Computed values

Q: What does HSE06 + spin-orbit coupling give for holes in hexagonal Ge2Sb2Te5?
A: The largest ratio of power factor to scattering time at 300 K is 21 ×10¹⁰ W/(m K² s), the largest ratio of power factor to scattering time at 600 K is 52 ×10¹⁰ W/(m K² s) and the largest ratio of power factor to scattering time at 900 K is 77 ×10¹⁰ W/(m K² s).

Task: estimate the r2SCAN with HSE06 band edges result for vanadium substituting for Zn in La2O6TiZn in P2_1/c (in the growth that favours it most) (remark: further charges may be stable).
Answer: defect formation enthalpy with the Fermi energy at midgap -1.04 eV

Task: estimate the GW (G0W0 from r2SCAN) result for IrAs3 in Im-3.
Answer: computed bandgap 0.7 eV

Q: What does r2SCAN shifted to the HSE06 gap give for Ag4F7Pd in P1?
A: The absorption coefficient at 589 nm from direct transitions is 26 per μm.

Task: estimate the r2SCAN+rVV10 result for Cd2Te3Zn in Cc.
Answer: rms displacement of Te along the a axis at 298 K 0.123 Å, r.m.s. amplitude of vibration of tellurium parallel to the b axis at 298 K 0.122 Å and u_rms,∥c(Te, 298 K) 0.124 Å

Q: What does r2SCAN with HSE06 band edges give for vanadium substituting for Hf in HfO2 in Pca2_1 (remark: further charges may be stable)?
A: The ZPL (e⁻ capture at q = 0) is 3.32 eV, the Franck-Condon shift dFC for capture of an electron by a center of charge 0 is 1.35 eV, the mean phonon energy ħω for electron capture at q = 0 is 68 meV, the Huang–Rhys factor (lower bound) for electron capture in the 0 charge state is 19.9, the classical energy barrier to non-radiative electron capture by the defect in charge state 0 is 0.73 eV and the emission maximum assuming radiative electron capture by a center of charge 0 is 1.98 eV.

Q: What does r2SCAN+rVV10 give for AuBiCu in P-3m1?
A: The magnitude of the Au quadrupole coupling constant is 117 MHz and the Au NQR frequency ν_NQR (highest line) is 58.4 MHz.

Q: What does r²SCAN give for Li2O13V6 in C2/m?
A: The Curie point is 147 K, the quadratic spin-wave dispersion coefficient is 137 meV Å² and the exchange stiffness A is 1.4 pJ/m.

Task: estimate the r2SCAN+rVV10 with HSE06 band edges result for the rhombohedral Ca2AsI(10-11)/monoclinic CaAl4O7(11-1) interface.
Answer: VBO (Ca2AsI relative to CaAl4O7) 3.13 eV and CBO (Ca2AsI relative to CaAl4O7) -0.64 eV

Task: estimate the r²SCAN result for FNb3O7 in Cm.
Answer: Nb root mean square displacement (1D RMSD) at 0 K 0.031 Å, O root mean square displacement (1D RMSD) at 0 K 0.058 Å and F root mean square displacement (1D RMSD) at 0 K 0.062 Å

Task: estimate the r2SCAN with HSE06 band edges result for Pm on Ga's site in GaAlF6 in R-3 (in the growth that favours it most) (remark: further charges may be stable).
Answer: ΔEf(q = +1) with the Fermi energy at the VBM -0.28 eV

Task: estimate the r²SCAN result for AuLuSi in P-6m2.
Answer: electric field gradient Vzz at Au 14.2 ×10²¹ V/m², EFG asymmetry (Au) 0.00, magnitude of the Au quadrupole coupling constant 188 MHz and Au NQR frequency ν_NQR (highest line) 94.0 MHz

Q: What does r²SCAN give for Br2Cl4Cs2Rh in I4/mmm?
A: The quadratic spin-wave dispersion coefficient is 396 meV Å² and the exchange stiffness A is 0.60 pJ/m.

Q: What does r²SCAN give for MnSb2Sr2 in Pnma?
A: The Néel temperature is 83 K, the magnetic transition temperature (MFA) is 409 K, the bandwidth of the spin-wave dispersion is 39 meV, the maximum spin wave speed c_max is 13 km/s and the smallest spin wave velocity is 2.1 km/s.

Task: estimate the HSE06 + spin-orbit coupling result for hexagonal GeSb4Te7 in P-3m1.
Answer: intrinsic conductivity per unit relaxation time (σ/τ) at T = 900 K 1.9 ×10¹⁸ per Ω m s

Q: What does r²SCAN give for Al4AuRhY2 in Amm2?
A: The electric field gradient Vzz at Au is 16.7 ×10²¹ V/m², the EFG asymmetry (Au) is 0.21, the magnitude of the Au quadrupole coupling constant is 221 MHz and the Au NQR frequency ν_NQR (highest line) is 111 MHz.

Q: What does r2SCAN+rVV10 with HSE06 band edges give for the cubic PbS(100)/tetragonal MgTa2O6(100) interface (remark: this method missed its lab check)?
A: The CBO (PbS relative to MgTa2O6) is -0.84 eV.

Q: What does r2SCAN + spin-orbit coupling give for B6CrO18ScSr6 in R-3?
A: The magnetocrystalline anisotropy constant is -0.0025 MJ/m³ and the anisotropy energy E_ani is -0.0059 meV per magnetic atom.

Q: What does r²SCAN give for AlFe2Si in P4/mmm?
A: The Curie point is 18 K, the magnetic transition temperature (MFA) is 20 K, the θCW is 20 K and the bandwidth of the spin-wave dispersion is 95 meV.

Q: What does HSE06 + spin-orbit coupling give for N2NiSe2 in C2/m?
A: The zero-doping Seebeck coefficient at 300 K in the second most conductive principal direction is 51 μV K⁻¹.

Q: What does r²SCAN give for NiPtTi2 in Pmmn?
A: The electric field gradient Vzz at Pt is 26.9 ×10²¹ V/m² and the EFG asymmetry (Pt) is 0.12.

Q: What does r²SCAN give for AuLa3Sn3 in C2/m?
A: The electric field gradient Vzz at Au is 10.0 ×10²¹ V/m², the EFG asymmetry (Au) is 0.08, the magnitude of the Au quadrupole coupling constant is 132 MHz and the Au NQR frequency ν_NQR (highest line) is 66.3 MHz.

Task: estimate the HSE06 + spin-orbit coupling result for holes in B3Ca4LuO10 in Cm.
Answer: Seebeck coefficient at 900 K and a carrier concentration of 1e+18 cm⁻³ 802 μV K⁻¹, Seebeck coefficient at 900 K and a carrier concentration of 1e+19 cm⁻³ 603 μV K⁻¹, Seebeck coefficient at 900 K and a carrier concentration of 1e+20 cm⁻³ 405 μV K⁻¹ and Seebeck coefficient at 900 K and a carrier concentration of 1e+21 cm⁻³ 206 μV K⁻¹

Q: What does GW (G0W0 from r2SCAN) give for Cu3Sb4Tb3 in I-43d (remark: 4f levels left out)?
A: The computed bandgap is 0.6 eV.